Simulation summary

[DD-r2SCAN] monoclinic ZrO2, O_i center, overall spin moment 1 μB when the defect charge is +1, 0 μB when it is 0 (remark: one charge is never the lowest (negative U); such values missed their lab check): structural relaxation energy of the q = 0 state from the atomic positions of the q = +1 state = 1.83 eV